SmGd3Al4O12 (Pm) / r²SCAN / closest Al–O contact distance: 1.90 Å / closest Gd–O contact distance: 2.30 Å / closest Sm–O contact distance: 2.32 Å
CuInGa2 (Cmcm) / r²SCAN / closest Cu–Ga contact distance: 2.56 Å / closest Cu–In contact distance: 2.65 Å
RbBeCrS3 (Cmcm) / r²SCAN / closest Be–S contact distance: 2.08 Å / closest Cr–S contact distance: 2.43 Å / closest Rb–S contact distance: 3.32 Å
Hf4C2SbP (P-6m2) / r²SCAN / closest Hf–C contact distance: 2.30 Å / closest Hf–P contact distance: 2.63 Å / closest Hf–Sb contact distance: 2.99 Å
NaSc2F7 (Cmmm) / r²SCAN / closest Sc–F contact distance: 2.01 Å / closest Na–F contact distance: 2.77 Å
NH4AuWSe4 (I-4) / r²SCAN+rVV10 / closest N–H contact distance: 1.03 Å / closest W–Se contact distance: 2.35 Å / closest Au–Se contact distance: 2.59 Å
La4SbTe3 (I4/mmm) / r²SCAN+rVV10 / closest La–Sb contact distance: 3.19 Å / closest La–Te contact distance: 3.24 Å
Nb2V3Al (P63/mmc) / r²SCAN / shortest V–V distance: 2.39 Å / closest V–Al contact distance: 2.62 Å / closest Nb–Al contact distance: 2.89 Å
Ca4Pt2Au (R-3m) / r²SCAN / closest Ca–Pt contact distance: 3.00 Å / closest Ca–Au contact distance: 3.05 Å
Sc3Pd4In4 (Immm) / r²SCAN / closest Pd–In contact distance: 2.74 Å / closest Sc–Pd contact distance: 2.82 Å
SrSnSe2 (Pmn21) / r²SCAN+rVV10 / closest Sn–Se contact distance: 2.86 Å / closest Sr–Se contact distance: 3.07 Å
Zr5Si3P (P63/mcm) / r²SCAN / closest Zr–P contact distance: 2.57 Å / closest Zr–Si contact distance: 2.77 Å / shortest Zr–Zr distance: 2.86 Å
YB (Pnma) / r²SCAN / shortest B–B distance: 1.71 Å / closest Y–B contact distance: 2.59 Å
KPaSe4 (Cmme) / r²SCAN+rVV10 / shortest Se–Se distance: 2.40 Å / closest Pa–Se contact distance: 2.78 Å / closest K–Se contact distance: 3.30 Å
YAg4Au (F-43m) / r²SCAN / shortest Ag–Ag distance: 2.72 Å / closest Ag–Au contact distance: 3.20 Å / closest Y–Ag contact distance: 3.20 Å
FePd5Te (P4/mmm) / r²SCAN / closest Pd–Te contact distance: 2.70 Å / closest Fe–Pd contact distance: 2.73 Å / shortest Pd–Pd distance: 2.73 Å
SrCa3S4 (Cmmm) / r²SCAN / closest Ca–S contact distance: 2.84 Å / closest Sr–S contact distance: 2.95 Å
Pt2Cu2P (Ccc2) / r²SCAN / closest Cu–P contact distance: 2.31 Å / closest Pt–P contact distance: 2.33 Å
Cs2Be2S3 (C2/c) / r²SCAN+rVV10 / closest Be–S contact distance: 1.99 Å / closest Cs–S contact distance: 3.49 Å
Tl3CePm2S6 (C2/m) / r²SCAN+rVV10 / closest Pm–S contact distance: 2.83 Å / closest Ce–S contact distance: 2.85 Å / closest Tl–S contact distance: 3.22 Å
KHgScBr6 (P-31c) / r²SCAN+rVV10 / closest Sc–Br contact distance: 2.66 Å / closest Hg–Br contact distance: 2.81 Å / closest K–Br contact distance: 3.22 Å
Ti3C2 (C2/m) / r²SCAN / closest Ti–C contact distance: 2.09 Å
IrAl3 (P63/mmc) / r²SCAN / closest Ir–Al contact distance: 2.47 Å
Zr4Ni3Pd (Pmm2) / r²SCAN / shortest Ni–Ni distance: 2.65 Å / closest Zr–Ni contact distance: 2.69 Å / closest Zr–Pd contact distance: 2.71 Å
Ag6SeSF2 (P1) / r²SCAN / closest Ag–F contact distance: 2.26 Å / closest Ag–S contact distance: 2.41 Å / closest Ag–Se contact distance: 2.57 Å
C12H17NS2 (P21) / r²SCAN+rVV10 / closest H–N contact distance: 1.02 Å / closest C–H contact distance: 1.08 Å / shortest C–C distance: 1.39 Å / closest C–S contact distance: 1.82 Å
CaPd2Pt (R-3m) / r²SCAN / shortest Pd–Pd distance: 2.66 Å / closest Pd–Pt contact distance: 2.68 Å / closest Ca–Pd contact distance: 3.06 Å / closest Ca–Pt contact distance: 3.09 Å
Ca3SeS2 (Immm) / r²SCAN / closest Ca–S contact distance: 2.84 Å / closest Ca–Se contact distance: 2.89 Å
SrCaCu (Cmcm) / r²SCAN / shortest Cu–Cu distance: 2.48 Å / closest Ca–Cu contact distance: 2.98 Å / closest Sr–Cu contact distance: 3.47 Å
Nb2P4O15 (P-1) / r²SCAN / closest P–O contact distance: 1.47 Å / closest Nb–O contact distance: 1.69 Å
Ca3Ag4Bi4 (Immm) / r²SCAN+rVV10 / closest Ag–Bi contact distance: 2.84 Å / closest Ca–Bi contact distance: 3.27 Å / closest Ca–Ag contact distance: 3.41 Å
PtAl2Br8 (C2/m) / r²SCAN+rVV10 / closest Al–Br contact distance: 2.25 Å / closest Pt–Br contact distance: 2.45 Å